Simulation summary

TaV₂Mn in Immm | MACE-MPA-0 (machine-learned potential) | energy of formation -0.12 eV/atom